With DFT-HSE06, we obtain for C on O's site near the interface of amorphous Al2O3 on β-Ga2O3(-201) (0.8 Å on the β-Ga₂O₃ side of interface 1) (remark: one site in one model; includes a wider rearrangement of the stack; this method missed its lab check) a (+4/0) trap energy level above the β-Ga₂O₃ valence band (ET − EV) of 2.91 eV.